A sheet of AsSeCl (space group P21/m) (1 layer) was studied in rev-vdW-DF2, where its ionization energy equals 6.2 eV.
In₂GaPSb₂(100) (space group I4̄m2) (4.4 Å thin film) was studied in r²SCAN+SOC, where its ionization energy equals 4.9 eV.
Within optB88-vdW, a sheet of Re2SSe3 (space group P-1) (1 layer) is found to have an ionization energy of 5.5 eV.
Within sX-LDA, the (010) surface of SrCaHgP2 (space group Cmc21) (8.3 Å film) is found to have an ionization energy of 2.9 eV.
The (11-20) surface of MgO (space group P63mc) (8.1 Å film) was studied in r²SCAN, where its ionization energy equals 5.7 eV. When MgO (Fm-3m) is measured, the ionisation energy is 6.7 eV (MIES).
Within WC, the (11-20) surface of GeSi5C2 (space group P3m1) (6.7 Å film) is found to have an ionization energy of 4.5 eV.
A sheet of GeP (space group R3m) (1 layer) was studied in HSE06+D3(BJ), where its ionization energy equals 6.3 eV.
SnGe₂(100) (space group I4̄m2) (film thickness: 8.4 Å, termination: H) was studied in PBEsol, where its ionization energy equals 4.4 eV.
A thin film exposing the (101̄0) face of MgCd₃Zn₂S₆ (film thickness ca. 12 Å, Miller–Bravais indices {11-20} in the hexagonal parent, Te substitution at the outermost S positions) was studied in WC, where its ionization energy equals 5.9 eV.
Within r²SCAN, scheelite gadolinium orthovanadate(001) (11.3 Å thin film) is found to have an ionization energy of 7.4 eV.
Within r²SCAN, a (001) slab of scheelite-type barium molybdate(VI) (space group I4₁/a) (12.6 Å thin film) is found to have an ionization energy of 7.1 eV.
A nanosheet of ScTaS₄ (space group P2/m) (1 layer thick) was studied in r²SCAN-L, where its ionization energy equals 6.2 eV.
The (110) surface of AgAsO3 (space group C2/m) (8.2 Å film) was studied in HSE06, where its ionization energy equals 6.8 eV.
Within vdW-DF-cx, NiGeO₃(0001) (space group R3̄) (4.5 Å thin film) is found to have an ionization energy of 5.2 eV.
Within PBEsol, ScHfTaO₆(100) (space group P4₂nm) (4.8 Å thin film) is found to have an ionization energy of 7.7 eV.
Within SCAN+rVV10, the (100) surface of ZnSe (space group Pmmn) (8.0 Å film) is found to have an ionization energy of 6.1 eV. In experiments on ZnSe (phase not stated), the ionisation energy is 6.82 eV (photothreshold).
K₂Mg₂Si₂O₇(101̄0) (space group P3̄1m) (8.8 Å thin film) was studied in PBEsol, where its ionization energy equals 4.2 eV.
Within mBEEF, the (100) surface of K2PtSb2 (space group Cmcm) (6.9 Å film) is found to have an ionization energy of 2.8 eV.
Within HSE06, Mg₂HfO₄(100) (space group C2/m) (5.3 Å thin film) is found to have an ionization energy of 7.1 eV.
CuMnBiSe₃(010) (space group P2₁/m) (5.9 Å thin film) was studied in HISS (remark: not the ground state), where its ionization energy equals 5.1 eV.
The (110) surface of Ba2CdAsBi (space group Cmc21) (4.6 Å film) was studied in PBEsol, where its ionization energy equals 2.9 eV.
Within HSE06+D3, a nanosheet of TiCl₂ (titanium(II) chloride) (space group Fmm2) (1 layer thick) is found to have an ionization energy of 4.5 eV.
Within mTASK, a nanosheet of ScOCl (scandium oxide chloride) is found to have an ionization energy of 9.0 eV.
Within r²SCAN+SOC, the (100) surface of Sc5SbSe5 (space group C2/m) (5.8 Å film) is found to have an ionization energy of 3.8 eV.